Calculated properties

(2×1)-reconstructed Si(100) with each dimer atom capped by a single H compared with amorphous SiO2 bearing 4.1 OH/nm², initial uptake of SiH4 with no inhibitor, precursor at 10 Pa / transition-state theory on HSE06-D3(BJ)//r²SCAN+rVV10 (no better than guessing on published processes) (remark: r2SCAN+rVV10 missed its lab check on sticking probabilities; first steps on ideal surfaces, not a film's selectivity; one patch of a glass that a learned potential made; the slab has a lower form; this approach missed its lab check on selectivity) / log10 uptake rate ratio (H-terminated Si/SiO2) at 400 °C -5.1 / log10 uptake rate ratio (H-terminated Si/SiO2) at 500 °C -4.2 / log10 uptake rate ratio (H-terminated Si/SiO2) at 600 °C -3.7